DFT results

an In vacancy near the interface of Al2O3 on cation-terminated In0.5Ga0.5As(001), 6.4 Å into the In0.5Ga0.5As from interface 2, the lower cation-terminated (001) face of In0.5Ga0.5As against Al2O3, at a site bonded to 4 As by HSE06 hybrid DFT (remark: one site in one model; a metastable level; the defect moves or rebonds away from this site; this method missed its lab check) => Fermi level position above the In₀.₅Ga₀.₅As VBM where the stable charge state changes between 0 and -1 0.30 eV, energy from the 0/-1 defect transition level up to the In₀.₅Ga₀.₅As CBM 0.22 eV, thermodynamic transition level ε(0/-1) relative to the valence band maximum of amorphous Al₂O₃ 2.19 eV, thermodynamic transition level (0/-1), energy below the conduction band minimum of amorphous Al₂O₃ 3.24 eV